r²SCAN gives LiSr2InB4O10 in P21/c a nearest neighbours (B–O) of 1.34 Å, a nearest neighbours (Li–O) of 1.97 Å, a nearest neighbours (In–O) of 2.13 Å and a nearest neighbours (Sr–O) of 2.48 Å.